Cs<sub>5</sub>AgBr<sub>4</sub>(110) slab (space group I4/mmm, no. 139), t<sub>film</sub> = 3.6 Å by PBEsol+D3 (remark: doubtful: it includes the strain energy of another functional's geometry) => surface energy 0.21 J/m²
Sr<sub>2</sub>Rh<sub>5</sub>Zn<sub>5</sub> (space group Pmmm, no. 47), neutral rhodium antisite on the zinc site (next to 4 Rh and 4 Zn), supercell size: 24 atoms by hybrid DFT (HSE06) => density of states within about 0.4 eV of the Fermi level 0.404 states/eV per atom
Fr2Zn2Te3 (space group C2/m), (010) surface, 11.2 Å film by HSE12s (remark: doubtful: the cell's symmetry or starting geometry may have kept it from a lower structure) => calculated band gap 2.14 eV
Cu<sub>6</sub>TaVTe<sub>8</sub> (space group P-4m2, no. 115), neutral tellurium vacancy (next to 3 Cu and 1 Ta), 32-atom supercell, referenced to the pure elements by DFT-LDA (remark: doubtful: it includes the strain energy of another functional's geometry) => formation energy 4.04 eV
CaAlF6 (space group Fm-3m), (001) surface, 12.1 Å film by DFT (r2SCAN) => density of states within about 0.2 eV of the Fermi level 1.537 states/eV per atom
TaPt<sub>4</sub>Se<sub>7</sub>Te<sub>3</sub> (space group P3m1, no. 156), phosphorus replacing selenium (site 5 of 7), 1 of 21 replaced by r2SCAN+D3(BJ) => lattice constant a 3.768 Å, lattice constant c 27.62 Å, mean distance from the doped site to its 3 nearest neighbours 2.385 Å, change in volume per atom -0.961 %
Ni8Sb (space group I4/mmm), (001) surface, 5.4 Å film by DFT (r2SCAN) => largest spin moment on one atom 0.693 μB
BaPd<sub>2</sub>GeAs (space group I4/mmm, no. 139) by DFT (PBEsol) => density of states within about 0.4 eV of the Fermi level 0.471 states/eV per atom
La<sub>3</sub>PSe<sub>2</sub>(001) slab (space group Immm, no. 71), t<sub>film</sub> = 6.4 Å by hybrid DFT (HSE06) (remark: doubtful: it includes the strain energy of another functional's geometry) => surface energy 0.75 J/m²
MgSn<sub>2</sub> (space group R32, no. 155), zinc replacing magnesium, 1 of 8 replaced by DFT (PBEsol) => substitution energy 0.57 eV
dihafnium silicide (space group I4/mcm, no. 140), tin replacing silicon, 1 of 8 replaced by WC => density of states within about 0.4 eV of the Fermi level 0.428 states/eV per atom
ordered In<sub>0.375</sub>Ga<sub>0.625</sub>N (space group Cm, no. 8), zinc replacing indium (site 2 of 3), 1 of 6 replaced by MACE-MPA-0 (machine-learned potential) => substitution energy 0.04 eV